compound & symmetry & system & method & result \\
\hline
orthorhombic GeSiO$_{4}$ & Cmmm & - & GW (G₀W₀@PBE) & theoretical electronic band gap 5.5 eV \\
orthorhombic SnHfO$_{4}$ & Cmmm & +3% biaxial strain in the (001) plane, other dimensions held & GGA-PBEsol & theoretical electronic band gap 1.7 eV \\
rhombohedral TlMo$_{6}$Te$_{8}$ & R-3 & - & PET-OMat-S (machine-learned potential) & heat of formation -0.2 eV atom⁻¹ \\
CoCl2 & - & sheet, +1.5% uniaxial strain along a shortest lattice vector, other dimensions held & PW91 & magnetic moment per atom 1.0 Bohr magnetons per atom \\